First-principles data

Compound; Symmetry; Case; Theory; ΔE_f [eV per atom]
MoBe3; R-3m; -; r²SCAN; -0.26
CuMnBr4; P2/m; -; r²SCAN+U; -0.80
Fe4GeN5; P1; -; r²SCAN; -0.10
CsMnFeS3; C2221; -; r²SCAN+rVV10; -1.07
CsCoF4; Pmma; -; r²SCAN+U; -2.54
AgFe2VO6; I212121; -; GGA-PBE; -1.46
Tm2Ni8Be9; R-3m; -; GGA-PBE; -0.34
K2SrI4; Imma; -; r²SCAN+rVV10; -1.75
KZnP; P63/mmc; -; HSEsol; -0.52
CoSbSe; P213; no spin; r²SCAN; -0.27
SrCaHf2O6; R3; -; PBE0; -3.44
ZrNiSn; P63/mmc; -; r²SCAN; -0.49
Zn2B2O5; P-1; -; r²SCAN; -2.16
Ac2O2Te; I4/mmm; -; r²SCAN; -3.29
VMnGe2; P21; -; r²SCAN; -0.17
Li4Pt2AlPb; I-42d; -; r²SCAN; -0.63
Hf3Ta2O11; P21/c; -; HSE; -3.31
Li2AuBr3; C222; -; HSE; -1.17
LaOs2As2; I4/mmm; -; r²SCAN; -0.52
KMo3Se3; P63/m; -; r²SCAN; -0.84
Na7Lu7Cd2O16; P222; -; HSE; -2.63
Cs2ThF6; P-3m1; -; HSE; -3.67
TlBa2GdTe4; Fmm2; -; r²SCAN+rVV10; -1.58
K2Ag2GeSe4; P2/c; -; r²SCAN+rVV10; -0.72